DFT results

compound, space group, case, theory, result
Cd2P3Cl, C2/c, -, HSE06 + spin-orbit coupling, intrinsic conductivity per unit relaxation time (σ/τ) at T = 900 K 4.6e-05 ×10¹⁸ per Ω m s
monoclinic Cu2GeS3, -, at T = 300 K, r2SCAN meta-GGA, frequency at which the normalised accumulated lattice thermal conductivity for 100 nm crystallites reaches 50% 50 cm^-1; frequency at which the normalised accumulated lattice thermal conductivity for 100 nm crystallites reaches 90% 87 cm^-1